{"formula": "Zr₁₀Mo₁₀B₂C₁₃", "sg": "P1, #1", "case": "far pair", "xc": "r²SCAN+D3(BJ)-ATM", "DOS within ~0.4 eV of EF [states/eV per atom]": 0.430}
{"formula": "La3Pd4Zn4", "sg": "C2/m", "case": "Pt substituting for Pd (next to 3 La and 6 Zn), 1 in 12", "xc": "vdW-DF-cx", "DOS within ~0.4 eV of EF [states/eV per atom]": 0.548}
{"formula": "BaPdRhGe2", "sg": "I-4m2", "case": "Ag substituting for Pd, 1 in 5", "xc": "SG4", "DOS within ~0.4 eV of EF [states/eV per atom]": 0.645}
{"formula": "silver telluride Ag₃Te", "sg": "C2/m, #12", "case": "point defect Teᵢ×, 32-atom cell", "xc": "vdW-DF2", "DOS within ~0.4 eV of EF [states/eV per atom]": 0.274}
{"formula": "calcium silver gallium germanide Ca₂AgGa₃Ge₄", "sg": "P4̄m2, #115", "xc": "PBEsol+SOC", "DOS within ~0.4 eV of EF [states/eV per atom]": 0.333}
{"formula": "InAl₃N₂P₂", "sg": "P3m1, #156", "case": "point defect Si(Al) (site 2 of 3), 1 in 12", "xc": "r2SCAN", "DOS within ~0.4 eV of EF [states/eV per atom]": 0.135}
{"formula": "lanthanum palladium gallium silicide LaPdGa₂Si", "sg": "C2, #5", "case": "point defect Ni(Si), 1 in 5", "xc": "HSE06", "DOS within ~0.4 eV of EF [states/eV per atom]": 0.306}
{"formula": "AuAl", "sg": "Pnma", "xc": "rev-vdW-DF2", "DOS within ~0.4 eV of EF [states/eV per atom]": 0.241}
{"formula": "barium magnesium germanide BaMgGe", "sg": "P4/nmm, #129", "xc": "rSCAN", "DOS within ~0.4 eV of EF [states/eV per atom]": 0.122}
{"formula": "intermetallic TiIr₂In", "sg": "I4/mmm, #139", "case": "point defect In(Ti)×, 32-atom cell", "xc": "r2SCAN", "remark": "doubtful: the average over energy may be far from the value at the Fermi level itself, and can even change the other way", "DOS within ~0.4 eV of EF [states/eV per atom]": 0.284}
{"formula": "intermetallic LaIrZn", "sg": "P31m, #157", "case": "point defect Ga(Zn), 1 in 9", "xc": "vdW-DF", "DOS within ~0.4 eV of EF [states/eV per atom]": 0.511}
{"formula": "Mg5AgZn2", "sg": "Fmmm", "xc": "r2SCAN", "DOS within ~0.4 eV of EF [states/eV per atom]": 0.300}
{"formula": "Nb₂CN", "sg": "P6̄m2, #187", "xc": "PBEsol+D3(BJ)-ATM", "DOS within ~0.4 eV of EF [states/eV per atom]": 0.382}
{"formula": "Pd", "sg": "Cmcm, #63", "xc": "r²SCAN+D3(BJ)-ATM", "DOS within ~0.4 eV of EF [states/eV per atom]": 1.782}
{"formula": "GeSi13C2", "sg": "Cm", "case": "neutral Si vacancy (site 8 of 10), 32-atom cell", "xc": "PBEsol", "DOS within ~0.4 eV of EF [states/eV per atom]": 0.193}
{"formula": "SnGe11", "sg": "C222", "case": "neutral Ge vacancy (site 4 of 5), 24-atom cell", "xc": "GFN1-xTB (tight binding)", "DOS within ~0.4 eV of EF [states/eV per atom]": 0.363}
{"formula": "gold silver gallium antimonide Au₇AgGa₂Sb₂", "sg": "I4/mmm, #139", "xc": "HISS", "DOS within ~0.4 eV of EF [states/eV per atom]": 0.320}
{"formula": "intermetallic MnFe₅Ni₄", "sg": "P4/mmm, #123", "xc": "TASK", "DOS within ~0.4 eV of EF [states/eV per atom]": 0.578, "spin polarization near the Fermi level [%]": -57.77, "highest spin moment of any atom [μ_B]": 3.632}
{"formula": "intermetallic MoPd₁₂", "sg": "Im3̄, #204", "case": "point defect Va(Pd)×, 26-atom cell", "xc": "BEEF-vdW", "DOS within ~0.4 eV of EF [states/eV per atom]": 1.187}
{"formula": "tantalum sulfide TaS₂", "sg": "R3̄m, #166", "xc": "PBEsol", "DOS within ~0.4 eV of EF [states/eV per atom]": 0.448}
{"formula": "intermetallic MnNi₅", "sg": "Fmmm, #69", "case": "point defect Cd(Mn) (site 1 of 2), 1 in 8", "xc": "r²SCAN+rVV10", "remark": "doubtful", "DOS within ~0.4 eV of EF [states/eV per atom]": 1.036, "spin polarization near the Fermi level [%]": -64.57, "M_tot per cell [μ_B]": 17.17, "highest spin moment of any atom [μ_B]": 3.700}
{"formula": "Pt₃ZrTeSe₇", "sg": "P3m1, #156", "xc": "GFN1-xTB (tight binding)", "DOS within ~0.4 eV of EF [states/eV per atom]": 0.538}
{"formula": "hafnium niobium vanadium nitride Hf₂NbVN₄", "sg": "Cm, #8", "xc": "PBEsol", "DOS within ~0.4 eV of EF [states/eV per atom]": 0.297}
{"formula": "intermetallic Pt₂Pd₅Al", "sg": "Pbam, #55", "case": "point defect Nᵢ×, 32-atom cell", "xc": "r²SCAN+SOC", "DOS within ~0.4 eV of EF [states/eV per atom]": 0.833}